Cs2Co2PdSe4 (Fmmm)
functional: r2SCAN+rVV10
ΔHf: -0.72 eV/atom

Zn₆MnSc₂ (P-3m1, no. 164)
functional: r2SCAN
ΔHf: -0.26 eV/atom

AlIr₄Mn₃ (Pmmm, no. 47)
functional: r2SCAN
ΔHf: -0.58 eV/atom

Cu₂Ag₂F₇ (C2/m, no. 12)
functional: r2SCAN+U
ΔHf: -1.60 eV/atom

ZnRhNb (P-62m, no. 189)
functional: r2SCAN
ΔHf: -0.42 eV/atom

C13H16N4O5 (Cc)
functional: r2SCAN+rVV10
ΔHf: -0.36 eV/atom

VTlCsS₃ (P-1, no. 2)
functional: r2SCAN+rVV10
ΔHf: -1.11 eV/atom

In₃Ca₇O₂ (Cmmm, no. 65)
functional: r2SCAN
ΔHf: -1.41 eV/atom